r2SCAN with semicore states gives an O atom (bonded to 2 In and 1 Ga at 1.82 to 2.11 Å) in InGaZnO4 with an amorphous structure (defect-free, quenched sample 7) (remark: such values missed their lab check; a learned potential made the glass) a quadrupole coupling C_Q of ¹⁷O of 5.86 MHz.